{"formula": "gas-phase oxidative addition Rh(EtCp) + CH4 → RhH(EtCp)(CH3)", "xc": "ωB97X-D3(BJ)", "Hirshfeld charge of Rh in the first reactant [e]": 0.23, "length of the carbon–hydrogen bond that reacts in the second reactant [Å]": 1.10, "C–H Mayer bond order in the second reactant (reacting bond)": 1.00, "Hirshfeld charge at the C center of the second reactant [e]": -0.17}
{"formula": "180°-twisted MgI₂ bilayer with AbC CbA stacking", "case": "sites lettered from the bottom, anions in capitals", "xc": "HSE06-D3(BJ) on r²SCAN+rVV10 geometries", "remark": "not checked against measurements; sensitive to the layer spacing, which this method didn't relax", "stacking energy with respect to AbC AcB [meV per unit cell]": 95.13}
{"formula": "cubic scandium oxide", "case": "fluorine replacing oxygen, net spin 1 μB at charge 0 and 0 μB at charge -1", "xc": "DFT-r2SCAN", "remark": "one charge would lose its carrier to a band; such energies were too low in their lab check", "E_abs for electron photoemission to the conduction band from q = -1 (vertical) [eV]": 0.74, "vertical photoluminescence energy for hole capture at charge -1 [eV]": 3.70}
{"formula": "1T-PtSe₂-monolayer-supported Au6 cluster", "case": "unreacted with the surface", "xc": "r²SCAN+rVV10", "remark": "this method missed its lab check; the flat form isn't level", "ΔE(upright or heaped − flat-lying) [eV]": -0.01}
{"formula": "a-HfO₂ on a-In₃GaZn₂O₈", "case": "Ga atom (bonded to 5 O at 1.88 to 2.05 Å; 3.1 Å from the defect's centre; 3.5 Å into the amorphous In3GaZn2O8 from the interface) at an O vacancy with added 2 H (charge +4; 2.1 Å into the amorphous In3GaZn2O8 from the interface) in a stack", "xc": "HSE06 ΔSCF", "remark": "atoms' shifts narrowly missed their lab check; one small model of the interface; includes a wider rearrangement of the stack; the passivant doesn't stay bonded at the defect", "Ga 2p BE shift (reference: mean peak position inside the amorphous In₃GaZn₂O₈, defect absent) [eV]": 0.96}
{"formula": "elementary step cyclo[C(CHCH₃)CHCHCHCH]* → cyclo[C(CHCH₂)CHCHCHCH]* + H* on NiSi(010) with mixed Ni/Si termination (lattice setting b < a < c)", "xc": "harmonic transition-state theory on optB88-vdW//rev-vdW-DF2", "remark": "the same calculation in rev-vdW-DF2 missed its lab check on barriers", "200 °C forward rate constant, log10(k/s⁻¹)": -1.2, "300 °C forward rate constant, log10(k/s⁻¹)": 1.2, "400 °C forward rate constant, log10(k/s⁻¹)": 2.9, "log10 of the reverse rate coefficient in s⁻¹ per surface site at 300 °C, for unit coverages of the reacting species": 0.6, "reactive sticking coefficient at 300 °C (log10)": 0.0}
{"formula": "amorphous GaZnO_x (Ga/Zn = 1/2)", "case": "O atom (bonded to 1 Ga and 3 Zn; 2.60 Å from the defect) at an O vacancy holding one H (charge -1; as H on metal; the missing O was bonded to 4 Zn; nearest metals Zn at 1.8 Å, Zn at 1.8 Å, Zn at 2.0 Å, Zn at 2.2 Å and Ga at 3.1 Å)", "xc": "HSE06 on r²SCAN geometries", "remark": "such values missed their lab check; a learned potential made the glass; it may ionize in a larger cell; metals trap two of the electrons, and in HSE06 such forms are almost never as stable as charge +1", "C_Q(¹⁷O) [MHz]": 2.62}
{"formula": "non-crystalline InGaZnO₄ bearing 6.9 surface OH groups per nm²", "case": "reaction O-H* + SiMe3(NHSiMe3) → O-SiMe3* + SiMe3(NH2) (first ligand exchange), 1.16 nm² cell", "xc": "r²SCAN+rVV10", "remark": "one patch of a glass that a learned potential made", "calculated gap between the highest occupied and lowest unoccupied levels of the unreacted thin slab (surface states included) [eV]": 1.87, "calculated HOMO–LUMO gap of the thin slab at the TS (including surface states) [eV]": 1.87, "calculated electronic gap of the thin slab model with its surface states following the reaction and release of any volatile product [eV]": 1.86}
{"formula": "the reaction SiH3Cl* → SiH3* + Cl* on Si-terminated CoSi2(111) precovered with 2.7 Me-amd per nm²", "case": "1.49 nm² cell, Me-amd: N,N'-dimethylacetamidinate", "xc": "rev-vdW-DF2", "remark": "this method missed its lab check on clean surfaces' barriers; the layer has a lower arrangement that the search missed; the saddle is mainly another motion than the bond's breaking", "transition-state energy relative to the adsorbed reactant [eV]": 0.79}
{"formula": "free-standing phosphorene monolayer with Pt at one P site", "xc": "r²SCAN+rVV10 + spin-orbit coupling", "remark": "the same atoms are lower as another defect; such values missed their lab check", "(+/0) charge transition level above the VBM [eV]": -0.24, "donor ionization energy (+/0) [eV]": 1.27, "(+1/0) transition level referenced to vacuum [eV]": -5.43, "acceptor ionization energy (0/-) [eV]": 0.68, "(0/-) charge transition level below the CBM [eV]": 0.35, "(0/-1) transition level referenced to vacuum [eV]": -4.51}
{"formula": "single Mn adatom at a close-packed step of Au(100)", "xc": "transition-state theory on r²SCAN+rVV10", "remark": "this method missed its lab check on barriers", "terrace diffusion hop rate per path at 25 °C [s⁻¹]": 0.18, "terrace diffusion hop rate per path at 100 °C [s⁻¹]": 87, "terrace diffusion hop rate per path at 250 °C [s⁻¹]": 100000, "terrace diffusion hop rate per path at 400 °C [s⁻¹]": 5.1e+06}
{"formula": "diamond cubic silicon", "case": "interstitial rhodium atom, charge +1, spin 1, about Td symmetry, nucleus: Rh with 10 Si at 2.45 to 2.75 Å, part of the defect and with the most spin", "xc": "r²SCAN on HSE06 geometries", "remark": "transition-metal guests' couplings missed their lab check; the orbital term is left out, and may be large", "isotropic ¹⁰³Rh hyperfine coupling a [MHz]": 29.9, "anisotropic ¹⁰³Rh hyperfine constant b (A∥ = a + 2b) [MHz]": 0.00}
{"formula": "ordered Hf₀.₅Zr₀.₅O₂", "sg": "Pc", "case": "yttrium replacing zirconium complexed with aluminum replacing hafnium, polar orthorhombic phase, Hf and Zr in alternate (001) planes, charge -1, spin 1/2, about C1 symmetry, nucleus: Hf with 7 O at 2.02 to 2.37 Å, 2.37 Å from the atom with the most spin", "xc": "r²SCAN on HSE06 geometries", "remark": "this charge is never the stable one; the isotropic part lacks core polarization", "isotropic hyperfine coupling constant of ¹⁷⁷Hf [MHz]": -12.5, "dipolar ¹⁷⁷Hf hyperfine coupling constant T (A∥ = a_iso + 2T) [MHz]": -0.36}
{"formula": "near-interface N_O in an a-HfO₂/a-In₂O₃ stack", "case": "5.5 Å into the amorphous In2O3 from interface 1", "xc": "TASK", "remark": "one site in one model; the glass itself may hold the carrier; includes a wider rearrangement of the stack; a lower state of another sort isn't counted; an unsure charge correction; the same calculation in HSE06 missed its lab check", "(+7/+5) charge transition level above the VBM of amorphous In₂O₃ [eV]": 0.79, "(+5/+4) charge transition level above the VBM of amorphous In₂O₃ [eV]": 1.99}
{"formula": "tungsten", "sg": "Im-3m", "case": "palladium–vacancy pair, in the lowest form on its migration path", "xc": "DFT-r2SCAN", "remark": "the same calculation in PBEsol missed its lab check", "lowest eigenvalue of the elastic dipole tensor (positive for lattice expansion) [eV]": -15.5, "intermediate eigenvalue of the elastic dipole tensor (positive for lattice expansion) [eV]": -12.5, "largest principal value of the elastic dipole tensor (positive for lattice expansion) [eV]": -12.5}
{"formula": "slab model of the orthorhombic Pca21 HfO₂ (010) surface (free-standing, 6 cation layers)", "case": "polar axis c, 2×1 cell, bare, doped with 1 Si for Hf per 53 Å² cell, dopants in the second cation layer at the face with the higher vacuum level before doping", "xc": "r²SCAN+rVV10", "remark": "not checked against measurements; the k-mesh can miss a band edge", "ionisation energy at the face with the higher vacuum level before doping [eV]": 7.86, "ionization potential, face with the lower vacuum level before doping [eV]": 8.11, "electron affinity at the face with the higher vacuum level before doping [eV]": 3.57, "χ at the face whose vacuum level was lower before doping [eV]": 3.81, "calculated band gap (counting any surface states) [eV]": 4.29}
{"formula": "amorphous GaZnO_x (Ga/Zn = 5/1)", "case": "Ga atom (bonded to 4 O at 1.81 to 1.87 Å) (the highest in coupling of 3 such), defect-free, quenched sample 5", "xc": "r²SCAN with semicore states", "remark": "such values missed their lab check; a learned potential made the glass", "⁷¹Ga quadrupolar coupling constant C_Q [MHz]": 13.7}
{"formula": "interstitial H near the Al₂SiO₅/GaN(0001) interface", "case": "2.5 Å into the amorphous Al2SiO5 from interface 1, the Ga face, (0001), of GaN against Al2SiO5, bonded to 1 O at charge +1, bonded to 1 Al + 1 Si at charge -1", "xc": "HISS", "remark": "one site in one model; shallow levels aren't counted; includes a wider rearrangement of the stack", "lowest-energy charge state with the Fermi level at the GaN valence band edge [e]": 1, "q (EF at GaN CBM) [e]": -1}
{"formula": "added oxygen atom in amorphous Ru₅₀Ti₅₀", "case": "mean over cells, most stable site half filled in equilibrium with ideal triplet O2 gas", "xc": "PBEsol on rescaled r²SCAN geometries", "remark": "not checked against measurements; a learned potential made the glass", "log₁₀ P (gas pressure P in bar) at 25 °C": -134.9, "log₁₀ P (gas pressure P in bar) at 100 °C": -105.9, "log₁₀ P (gas pressure P in bar) at 400 °C": -54.6}
{"formula": "cubic Y2O3", "sg": "Ia-3", "case": "Ge on Y's site next to a vacancy of O, charge 0, spin 1/2, on the Y site with 6 O at a mean 2.28 Å, about C1 symmetry, nucleus: Y with 5 O at 2.21 to 2.30 Å, 3.79 Å from the atom with the most spin", "xc": "DFT-HSE06", "remark": "this charge is never the stable one", "spin density integrated over the atom's Voronoi cell [electrons]": 0.155, "s contribution to the site's PAW-sphere spin magnetisation [electrons]": 0.011, "atomic p spin population ρp (PAW sphere) [electrons]": 0.034, "d-projected spin magnetization within the atom's PAW sphere [electrons]": 0.035, "atomic f spin population ρf (PAW sphere) [electrons]": 0.002}
{"formula": "hexagonal gallium nitride", "case": "interstitial gold atom, charge +1, atom: N with 3 Ga at 1.90 to 2.04 Å and 1 Au at 1.97 Å, 2.0 Å from the defect", "xc": "HSE06 ΔSCF on r²SCAN geometries", "remark": "such values missed their lab check", "N 1s core-level shift relative to the perfect crystal [eV]": 0.04}
{"formula": "vacant O site near the boundary between HfO₂ and GaAs(110)", "case": "4.2 Å into the amorphous HfO2 from interface 1, the upper (110) face of GaAs against HfO2, at a site bonded to 4 Hf", "xc": "TASK", "remark": "one site in one model; the glass itself may hold the carrier; the defect moves or rebonds away from this site; includes a wider rearrangement of the stack; a lower structure may be missing; the same calculation in HSE06 missed its lab check", "+2/0 trap level above the GaAs valence band edge [eV]": 1.45}
{"formula": "bare (001) surface of monoclinic HfO₂", "case": "F atom (bonded to B, and to Hf of the surface; F-B 1.57 Å, F-surface Hf 2.08 Å) of intact adsorbed BF3, coverage 0.95 per nm²", "xc": "r²SCAN ΔSCF on r²SCAN+rVV10 geometries", "remark": "its lab check passed, but had no case like this; the surface is metastable, as it has a lower form; partly dissociated, with a bond stretched by over 18%; at best metastable, as a reacted form is lower; a bond of the surface opens", "F 1s core-level binding energy (CLBE, from the surface's pre-adsorption vacuum level, aligned to one measured peak) [eV]": 692.55}
{"formula": "α-quartz silica", "case": "oxygen divacancy, net spin 1 μB at charge +3 and 0 μB at charge +2, in a metastable form at charge +2", "xc": "DFT-HSE06", "remark": "one charge is never the lowest (negative U); an unsure charge correction", "configuration coordinate displacement ΔQ for the +3/+2 transition [amu^½ Å]": 10.91, "maximum ionic displacement between the +3 and +2 charge states [Å]": 1.75}
{"formula": "a-InGaZnO (In:Ga:Zn = 2:1:3)", "case": "Zn atom (bonded to 4 O; to 5 O without the defect; 3.29 Å from the defect) at an O vacancy (charge +2; the missing O was bonded to 1 In and 3 Zn; nearest metals Zn at 1.9 Å, Zn at 2.1 Å, In at 2.5 Å, Zn at 2.6 Å and Zn at 3.1 Å)", "xc": "DFT-r2SCAN", "remark": "not checked against measurements; a learned potential made the glass; without the cell's charged background, about 0.2 eV higher per unit of positive charge; with the core hole its sign may differ", "initial-state Zn 1s core-level binding energy shift relative to the Zn average in the defect-free film [eV]": -0.20, "initial-state chemical shift of the Zn 1s XPS binding energy from the same atom's defect-free value [eV]": 0.05}
{"formula": "InP", "sg": "F-43m", "case": "Fe on In's site at the P core of the 30° Shockley partial, Burgers vector 1/6⟨112⟩, line along ⟨110⟩, glide plane (111), core structure: glide set, with its core atoms paired along the line, one defect per 16.7 Å of line", "xc": "DFT-r2SCAN", "remark": "this method missed its lab check in Si; includes the potential of a charged line, which depends on the cell", "defect–dislocation interaction energy at defect charge q = -1, with attraction counted as positive [eV]": 0.31}
{"formula": "Si-O hydrolysis step in acidic wet etching of low-k OSG (modeled by the Si(OSiH₃)₂(CH₃)-OSiH₃ cluster) with aqueous H₃O⁺", "case": "3 further explicit waters, etchant at 1 mol/L, an alternative to the lowest path found, associative path", "xc": "DLPNO-CCSD(T)/CBS//B3LYP-D4 plus ωB97M-V/SMD solvation", "remark": "this method missed its lab check; probably too high, as the hydronium must stay beside the bond", "effective activation Gibbs energy at 25 °C (maximum rise above the lowest preceding minimum, reactants included) [kJ/mol]": 108.3}
{"formula": "ligand exchange reaction [Rh(H₂O)₆]³⁺ + C₆H₄N₃⁻ → [Rh(C₆H₅N₃)(OH)(H₂O)₄]²⁺ + H₂O in water", "case": "ligand, in any protonation state: benzotriazole", "xc": "PBE0-D3(BJ)/SMD//B3LYP-D4 with no outer waters", "remark": "the same calculation in ωB97M-V/SMD missed its lab check; the method's mean absolute error on like measurements is 10.0 log units", "log₁₀ K_bind (25 °C)": 25.2}
{"formula": "the aqueous reaction SiH2(CH3)2 + H2O2 → SiH(OH)(CH3)2 + H2O", "case": "undissociated molecules at 1 mol/L in pure water, no explicit solvent", "xc": "ωB97M-V/SMD//B3LYP-D4", "remark": "checked against only a few measurements", "free energy of reaction ΔGr (T = 25 °C) [kJ/mol]": -430.9, "change in electronic energy on reaction [kJ/mol]": -447.2}
{"formula": "reaction 5 MoOCl4(g) + 8 SiH3N(CH3)2(g) → Mo5Si3(s) + 5 SiCl4(g) + 3 CH3NCH2(g) + 5 HCN(g) + 5 CO(g) + 26 H2(g)", "xc": "r²SCAN+rVV10//rev-vdW-DF2", "remark": "this method missed its lab check, putting depositions too far uphill", "electronic reaction energy ΔEr [eV]": 11.90, "thermodynamic driving force as ΔG of reaction at 200 °C, each gas at 1 bar [eV]": -10.61, "thermodynamic driving force as ΔG of reaction at 300 °C, each gas at 1 bar [eV]": -14.43, "thermodynamic driving force as ΔG of reaction at 400 °C, each gas at 1 bar [eV]": -18.29}
{"formula": "zirconium carbide", "sg": "Fm-3m", "case": "silicon diffusing by the vacancy mechanism, on C's site, paired with a vacancy of C", "xc": "optB86b-vdW on r²SCAN geometries", "remark": "the same calculation in r2SCAN missed its lab check", "diffusion activation energy at constant vacancy concentration [eV]": 2.54}
{"formula": "polar orthorhombic (Pca21) ZrO2 with Ba on 6.25% of the cation sites and compensating vacancies on 3.12% of the O sites", "case": "(001) film at +2% biaxial strain, one quasi-random Zr30Ba2O62 cell, lowest unconstrained path found for polarization reversal in 32 formula units", "xc": "HSE06 on r²SCAN+rVV10 geometries", "remark": "not checked against measurements", "energy barrier to polarisation reversal, ΔEb [meV per formula unit]": 50.8}